## free-standing (110) slab of monoclinic (P21/c) Hf0.5Zr0.5O2 with 12 cation layers, Hf and Zr in alternate planes, bare
PBEsol on r²SCAN+rVV10 geometries results
remark: not checked against measurements
surface energy (mean of both faces): 1.45 J/m2
energy relative to the bulk monoclinic (P21/c) phase: 288.8 meV per cation
energy of the crystal that it was cut from relative to the bulk monoclinic (P21/c) phase: 0.1 meV per cation
magnitude of the difference between its faces' vacuum levels: 0.10 eV

## freestanding (01-12)-oriented α-Al2O3 (corundum structure, R-3c) film 6 cation layers thick, indexed on a 4.8 × 4.8 × 13.0 Å cell, bare
one-shot HSE06 on r²SCAN+rVV10 orbitals and geometries results
remark: not checked against measurements
surface energy (mean of both faces): 1.81 J/m2
energy relative to the bulk α (corundum, R-3c) phase: 456.6 meV per cation